First-principles data

compound  space group  case  theory  remark  result
Ti2Pt6CuAg3  Cm  -  HSE06  -  formation enthalpy -0.5 eV atom⁻¹
Sc₂Cu₂Sn  P4/mbm  -  PET-MAD-S 1.6 (machine-learned potential)  -  formation enthalpy -0.5 eV atom⁻¹
SnCl2  C2/m  sheet, 1 layer  HSE06  -  CBM depth below vacuum 3.8 eV
CdCN₂  R-3m  gold substitutional on cadmium, 1 in 8  r²SCAN+D3(BJ)  -  total magnetization of the cell 1 μ_B; largest atomic spin magnetic moment 0.421 μ_B
Au₂Cu₃  Immm  (110) surface plane, 8.6 Å film  r2SCAN  -  vacuum work function 5.0 eV
Y₄CuZn₂Ga  R-3m  (11-20) surface plane, 9.9 Å film  HSE06  doubtful: it includes the strain energy of another functional's geometry  surface energy per unit area 1.1 J/m²
Cu3Au-type Pt₃Sn  -  tungsten substitutional on tin, 1 in 8  mBEEF  -  DOS near EF (about ±0.4 eV) 0.456 states/eV per atom
BaLa₂Se₃  P-3m1  chlorine substitutional on selenium (next to 3 Ba and 3 La), 1 in 12  r²SCAN+SOC  doubtful: it includes the strain energy of another functional's geometry  energy of substitution 0.6 eV
Al2MoO6  P42/mnm  (100) surface, 4.5 Å film  PBEsol  -  computed bandgap 1.8 eV
AlTe  -  2D sheet  WC  -  ionization potential (IP) 5.1 eV
Ti₃MnPd₄  P4/mmm  -  PET-OMat-S (machine-learned potential)  -  bulk modulus 156 GPa
Ca₂Cu₄AlGe₃  C222  gold substitutional on copper (site 3 of 3), 1 in 12  r2SCAN  -  lattice constant a 5.736 Å; b 5.739 Å; unit-cell edge length c 10.54 Å; mean dopant-site bond length (CN = 5) 2.601 Å; lattice volume change on a per-atom basis 1.571 %
Ti₂Se  C2/m  (001) surface plane, 9.1 Å film  PBEsol  -  computed bandgap 0.0 eV
wolframite-type GaTaO4  P2/c  -  HSE06  -  formation enthalpy -2.5 eV atom⁻¹
SnSe  -  (110) film, about 8 Å thick  PBEsol  -  lattice constant a 4.202 Å; b 5.943 Å; mean NN distance 2.772 Å; geometric thickness (center to center of the outermost atoms) 6.244 Å
Mo2SSe3  Pmm2  neutral S vacancy, 48-atom cell  evGW@r²SCAN  -  computed width of the largest electronic gap close to EF 0.874 eV; computed electronic gap between occupied and empty levels 0.874 eV